r2SCAN run on Po₂Rb₃SeTaTe (Cm) finished: ε(0) = 7.9
r2SCAN run on CuH₂K (C2/m) finished: ε(0) = 8.8
PBEsol run on pyrite-type N₂Si, uniaxial strain ∥ [110]: +1% finished: ε(0) = 11.2
PBEsol run on CdHgC4N4SeS3 (P1) finished: ε(0) = 5.7
r2SCAN run on ordered Mg₀.₄Cd₀.₂Zn₀.₄Se (I4̄m2) finished: ε(0) = 8.4
r2SCAN run on Sr2Se5S (P1) (remark: doubtful) finished: ε(0) = 10.3
PBEsol run on ordered Mg₀.₅Hg₀.₅S (Pmc2₁) (remark: doubtful) finished: ε(0) = 11.3
PBEsol run on ordered AlAgSe₁.₅S₀.₅ (Cm), external pressure of 2 GPa (remark: doubtful) finished: ε(0) = 20.0
r2SCAN run on ordered Sr₂AsCl₀.₅Br₀.₅ (P2/m) finished: ε(0) = 12.8
PBEsol run on KYTe2 (R3m) finished: ε(0) = 13.5
PBEsol run on B2Al2PAs3 (Cm) (remark: doubtful) finished: ε(0) = 11.8
PBEsol run on GaOPS₃ (P1), uniaxial strain ∥ [001]: -2.4% finished: ε(0) = 8.0